Calculations on neutral V_S (site 5 of 8) in a sheet of HfNbSn2S8 (hafnium niobium tin sulfide) (simulation box of 36 atoms) with r2SCAN+D3(BJ)-ATM yield a work function Φ of 5.5 eV.
With HSE, we obtain for the (001) surface of CuPtSb (Cmce) (12.9 Å film) a work function Φ of 4.7 eV.
Calculations on a 2D form of Mn2CoO6 (manganese cobalt oxide) with GGA-PBEsol yield a work function Φ of 7.6 eV.
Calculations on the (11-20) surface plane of intermetallic Sr2RhZn (R3m, rhombohedral) (6.5 Å thin film) with GGA-PBEsol yield a work function Φ of 3.1 eV.
With r²SCAN, we obtain for the (101) surface of V4W3 (I4/mmm) (9.1 Å film) a work function Φ of 4.0 eV.
Calculations on the (100) surface plane of YbNi2P2 (ytterbium nickel phosphide) (I4/mmm, tetragonal) (5.8 Å thin film) with GGA-PBEsol yield a work function Φ of 4.1 eV.
With mBEEF, we obtain for Bi_Ta in a sheet of TaTe2 (tantalum(IV) telluride) (1 out of 12) a work function Φ of 5.3 eV.
With r2SCAN+SOC, we obtain for the (110) surface plane of intermetallic PtZnIn (F-43m, cubic) (10.9 Å thin film) a work function Φ of 4.4 eV.
With r²SCAN, we obtain for the (110) surface of TiMo2 (I4/mmm) (4.4 Å film) a work function Φ of 4.5 eV.
Calculations on the (110) surface plane of intermetallic MgPd5Al4 (P4/mmm, tetragonal) (4.3 Å thin film) with r²SCAN yield a work function Φ of 4.6 eV.
With r²SCAN, we obtain for the (11-20) surface of AuCrTe2 (R-3m) (3.9 Å film) a work function Φ of 5.3 eV.
Calculations on the (010) surface plane of intermetallic TaCo (Cmcm, orthorhombic) (4.1 Å thin film) with r²SCAN yield a work function Φ of 3.8 eV.
Calculations on the (110) surface plane of intermetallic RuCuGa2 (P4/mmm, tetragonal) (8.8 Å thin film) with WC yield a work function Φ of 4.6 eV.
Calculations on the (100) surface plane of intermetallic TaPd2 (Immm, orthorhombic) (4.3 Å thin film) with r²SCAN yield a work function Φ of 4.5 eV.
With HLE17, we obtain for the (110) surface of TaNb3Ti2C6 (C2/m) (8.9 Å film) a work function Φ of 4.4 eV.
With r2SCAN+SOC, we obtain for the (100) surface plane of intermetallic Ti2In3 (P4/m, tetragonal) (10.1 Å thin film) a work function Φ of 4.1 eV.
Calculations on the (11-20) surface plane of Cr2MoVN4 (chromium molybdenum vanadium nitride) (P-6m2, hexagonal) (4.1 Å thin film) with r²SCAN yield a work function Φ of 4.1 eV.
Calculations on the (001) surface plane of intermetallic Ru5Pt4 (I4/mmm, tetragonal) (7.6 Å thin film) with r2SCAN+SOC yield a work function Φ of 5.3 eV.
With HSE, we obtain for the (110) surface plane of intermetallic SrCa4Mg (P4/mmm, tetragonal) (8.5 Å thin film) a work function Φ of 2.8 eV.
With r²SCAN, we obtain for the (0001) surface of V3N2 (R-3c) (4.7 Å film) a work function Φ of 5.2 eV.
With v2-sregTM, we obtain for the (110) surface plane of intermetallic MgScCuZn (F-43m, cubic) (4.5 Å thin film) a work function Φ of 3.9 eV.
With GGA-PBEsol, we obtain for the (001) surface of Ir2Si (Pnma) (7.6 Å film) a work function Φ of 5.1 eV.
With GGA-PBEsol, we obtain for the (110) surface of Pd4NiAl5 (P4/mmm) (6.3 Å film) a work function Φ of 4.8 eV.
With optB88-vdW, we obtain for the (11-20) surface plane of intermetallic CaLaRh4In2 (P-6m2, hexagonal) (4.5 Å thin film) a work function Φ of 3.6 eV.